Calculated properties

When randomly distributed substitutional Ir on Cu sites in cubic Cu (Fm-3m) (12.0 defects per 100 lattice sites) is calculated with r²SCAN on PBEsol geometries, the approximate Cu share of the projected DOS at the Fermi level is 60 % and the approximate Ir share of the projected DOS at the Fermi level is 40 %.
We ran r²SCAN on PBEsol geometries on randomly placed Cu atoms on W sites in W (Im-3m) (6.0 per 100 lattice sites) and found that its approximate W share of the projected DOS at the Fermi level is 95 % and its approximate Cu share of the projected DOS at the Fermi level is 5 %.
We ran r²SCAN on PBEsol geometries on randomly distributed substitutional Ge on Al sites in tetragonal CuAl2 (I4/mcm) (Al-site fraction 9%, overall site fraction 6.2/100) and found that its approximate Cu share of the projected DOS at the Fermi level is 52 %, its approximate Al share of the projected DOS at the Fermi level is 39 % and its approximate Ge share of the projected DOS at the Fermi level is 8 %.
When randomly distributed substitutional Al on Y sites in hexagonal Al3Y (P63/mmc) (Y-site fraction 25%, overall site fraction 6.2/100) is calculated with r²SCAN on PBEsol geometries, the approximate Y share of the projected DOS at the Fermi level is 53 % and the approximate Al share of the projected DOS at the Fermi level is 47 %.
We ran r²SCAN on PBEsol geometries on randomly distributed substitutional Ni on Ru sites in hexagonal Ru (P63/mmc) (12.0 defects per 100 lattice sites) and found that its approximate Ru share of the projected DOS at the Fermi level is 85 % and its approximate Ni share of the projected DOS at the Fermi level is 15 %.
When randomly distributed substitutional Co on Si sites in cubic CoSi2 (Fm-3m) (18% of Si sites or 12.1 defects per 100 total sites, initial magnetic moments parallel) is calculated with DFT-PBEsol, the approximate Co share of the projected DOS at the Fermi level is 93 % and the approximate Si share of the projected DOS at the Fermi level is 7 %.
We ran r²SCAN on PBEsol geometries on randomly distributed substitutional Rh on Al sites in cubic Al3Sc (Pm-3m) (Al-site fraction 4%, overall site fraction 2.9/100) and found that its approximate Sc share of the projected DOS at the Fermi level is 64 %, its approximate Al share of the projected DOS at the Fermi level is 25 % and its approximate Rh share of the projected DOS at the Fermi level is 12 %.
We ran r²SCAN on PBEsol geometries on anti-site disordering in orthorhombic CaSi (Cmcm) (chemical long-range order 0.75 on a scale from 0 for random to 1 for ordered) (remark: the lattice partly rebuilt itself on relaxing; a cell changed shape, which a film might not allow) and found that its approximate Ca share of the projected DOS at the Fermi level is 61 % and its approximate Si share of the projected DOS at the Fermi level is 39 %.
We ran DFT-PBEsol on C atoms randomly occupying interstitial sites in cubic CoSi (P213) (c = 6.2/100 per lattice site, FM starting guess) (remark: the interstitials may not be on their most stable site; a cell changed shape, which a film might not allow; not fully relaxed) and found that its approximate Co share of the projected DOS at the Fermi level is 90 %, its approximate Si share of the projected DOS at the Fermi level is 7 % and its approximate C share of the projected DOS at the Fermi level is 3 %.
When randomly distributed substitutional Mo on Ta sites in trigonal Ta2N (P-3m1) (Ta-site fraction 18%, overall site fraction 12.1/100) is calculated with r²SCAN on PBEsol geometries, the approximate N share of the projected DOS at the Fermi level is 6 % and the approximate Mo share of the projected DOS at the Fermi level is 28 %.